- β-MoB: DFT-PBEsol thermal pressure coefficient at 300 K (PBEsol) 5.24 MPa/K
- LiAlI4 (space group Pmn21): r²SCAN+rVV10 computed E_gap 3.4 eV
- CdF2·2H2O (space group C2/m): hybrid DFT (HSE06) computed E_gap 5.9 eV
- Bi1 Br2 I1 (space group C2/m): r²SCAN+D3 mean atomic volume 38 A^3/atom